Task: estimate the PBEsol result for monoclinic KTlAg$_4$Nb$_2$S$_8$ (Pm).
Answer: mean electronic relative permittivity 5.591 and long-wavelength refractive index (mean over directions) 2.365

Task: estimate the PBEsol result for trigonal TlMgRhI$_6$ (P312) (remark: doubtful).
Answer: mean electronic relative permittivity 6.882 and long-wavelength refractive index (mean over directions) 2.623

Q: What does GAM give for monoclinic Na$_4$LiInO$_4$ (C2) (remark: doubtful)?
A: The mean electronic relative permittivity is 3.466 and the long-wavelength refractive index (mean over directions) is 1.862.

Q: What does PBEsol give for monoclinic In$_2$Sn$_2$IBr$_5$ (Cm) (remark: doubtful)?
A: The mean electronic relative permittivity is 6.835 and the long-wavelength refractive index (mean over directions) is 2.614.

Task: estimate the r²SCAN+D3(BJ)-ATM result for monoclinic Sc$_2$SiGeO$_7$ (Cm).
Answer: mean electronic relative permittivity 3.448 and long-wavelength refractive index (mean over directions) 1.857

Task: estimate the PBEsol result for K2NaAuO (P4/mmm) (remark: doubtful).
Answer: mean electronic relative permittivity 5.070 and long-wavelength refractive index (mean over directions) 2.252

Task: estimate the r2SCAN result for orthorhombic CsNaMg$_2$SbAs (Imm2).
Answer: mean electronic relative permittivity 6.457 and long-wavelength refractive index (mean over directions) 2.541

Q: What does r²SCAN+D3(BJ) give for rhombohedral Na$_2$LiWO$_3$F$_3$ (R3)?
A: The mean electronic relative permittivity is 2.498, the long-wavelength refractive index (mean over directions) is 1.580 and the birefringence (extraordinary less ordinary index) is -0.106.